[TASK] monoclinic Cr2Se3S (Cm) (remark: doubtful: the cells may be in different spin or electronic states, so their differences needn't come from the stated change): magnetic moment = 0.7 μB/atom
[HSEsol+SOC] 1T-CoTe2 (remark: doubtful): Fermi velocity averaged over the Fermi surface = 7.904 10⁵ m/s
[r2SCAN+rVV10] tetradymite (Bi2Te2S) (R-3m), applied [1-100]–[0001] shear of +1.12% (remark: doubtful: the cell may not be fully relaxed; without LO-TO splitting): highest Γ-point phonon frequency = 203 cm^-1
[LDA] rhombohedral W2Hf3 (R-3m): density of electronic states g(E) within roughly 0.2 eV on either side of the Fermi level = 0.903 states/eV per atom
[HLE17] Pb3GeS3Se (R3m): electron effective mass m* = 0.23 m₀
[r2SCAN] Al6P3As2Sb (P-4m2): frequency of the lowest Γ-point optical mode (negative values denote imaginary frequencies) = 62.92 cm^-1, directionally averaged lattice thermal conductivity κL at 300 K = 37.79 W/m·K, κph(300 K) perpendicular to the c axis = 45.45 W/m·K, lattice thermal conductivity in the c direction at 300 K = 22.46 W/m·K, isotopically pure lattice thermal conductivity κ_pure at 300 K, averaged over x, y and z = 38.16 W/m·K
[r2SCAN] rhombohedral RhLa2 (R-3m), (0001) plane strained biaxially by -2.4%, remaining dimensions unchanged: mean NN distance = 2.846 angstrom, shortest bond length from Rh to its first coordination sphere = 2.846 angstrom, longest Rh bond length in the first coordination shell = 2.846 angstrom
[BEEF-vdW] trigonal WTaS2Te2 (P3m1): mean atomic volume = 24 Å³/atom
[PBEsol] tetragonal ZrCo2Ge2 (I4/mmm), (110) plane strained biaxially by +1.6%, remaining dimensions unchanged: density of electronic states g(E) within roughly 0.2 eV on either side of the Fermi level = 0.651 states/eV per atom, elastic strain energy = 9.413 meV atom⁻¹, average of the two in-plane principal stresses (tension taken as positive) = 6.319 GPa
[EAM (force field)] tetragonal Pt8Ta (I4/mmm), under uniaxial strain of -0.8% in the [100] direction (remark: without LO-TO splitting): highest Γ-point phonon frequency = 147 cm^-1
[HSE06+D3] rhombohedral H3OBr (R3m) (remark: doubtful: two programs disagree under rVV10): cell parameter along the c axis = 9.362 angstrom
[r2SCAN] triclinic Cs2SeSO5 (P1): formation energy from the elements = -1.5 eV atom⁻¹
[r2SCAN] tetragonal InB4PAs4 (I-4): reciprocal of the direction-averaged inverse hole effective mass = 0.262 m₀, highest Gamma-point phonon wavenumber of the calculated cell = 664.7 cm^-1
[rigid-ion Morse (force field)] MgZnO2 (P-6m2), at 8 GPa: mean atomic volume = 10 Å³/atom
[HSE06] 2H-ZnS, applied [0001]–[11-20] shear of +1.5%: theoretical minimum vertical band gap = 3.444 eV [experiment: unstrained ZnS (2H, P63mc): band gap = 3.91 eV (2 K, gap at Gamma)]
[MS2] orthorhombic RuRhMoW (Pmmm): theoretical bandgap energy = 0.0 eV